{"compound": "Si2GeO6", "space_group": "C2", "method": "DFT (LDA)", "excess enthalpy over a mechanical mixture of P3221 SiO2 and P3221 GeO2 [meV per atom]": 9.795}
{"compound": "CaLaAgSe3", "space_group": "P21/m", "system": "point defect S(Se) (next to 1 Ag), 1 in 12", "method": "mBJ", "calculated maximum gap around the Fermi energy [eV]": 1.470, "calculated electronic gap between occupied and empty levels [eV]": 1.470}